Simulation summary

Crystal, System, Method, Remark, Result
"rearranged form of bare monoclinic HfO2(001), then modified (O replaced by 2 Cl: 0.9 per nm²)", "recoil ejection of Cl from the surface, kick along the outward normal to the Cl atom, which has 1 Cl-Hf bond to the surface and is outermost, 1.06 nm² cell at 0 K", r²SCAN molecular dynamics, not checked against measurements, estimated final outward KE of ejected Cl following a recoil of 8.176 eV 1.82 eV
gas-phase abstraction SiH(N(CH3)2)3 + Cl → SiH(N(CH2)(CH3))(N(CH3)2)2 + HCl, -, ωB97X-D3(BJ), -, ΔS_rxn at 298 K and 1 bar 34.6 J/(mol K); reaction zero-point energy change ΔE_ZPE -17.6 kJ/mol
amorphous In-Zn oxide (In:Zn = 2:1), "In atom (with a share of the trapped electrons; neighbours O at 2.13, 2.17 and 2.25 Å; nearest metal Zn at 2.65 Å; 4.25 Å from the defect) at interstitial H (charge -1; as a hydroxyl; nearest metals Zn at 2.4 Å, Zn at 2.5 Å, Zn at 2.5 Å, Zn at 2.6 Å and In at 3.0 Å)", LAK on r²SCAN geometries, "such values missed their lab check, which had only other elements; a learned potential made the glass; it may ionize in a larger cell; metals trap two of the electrons, and in HSE06 such forms are almost never as stable as charge +1; the sign means little, as η is near 1", C_Q (e²qQ/h) of ¹¹⁵In 273 MHz; electric-field-gradient (EFG) asymmetry η 0.96
"Cl_O-doped Zn2SnO4 (P4122) at 3.12% site fraction, 1.5×10²¹ Cl/cm³", "supercell with periodic neutral dopants, first shell 3 Zn and 1 Sn, lattice vectors of the undoped host (r2SCAN), local symmetry 1, scalar-relativistic (no SOC)", HSE06 on r²SCAN geometries, this method missed its lab check, Burstein–Moss shift of the undoped host at the same electron concentration in the rigid-band approximation 1.384 eV; optical effective mass of the undoped host in the rigid-band approximation at the same electron concentration 0.454 m₀; rigid-band unscreened plasma energy of the pristine host at equal electron density 2.17 eV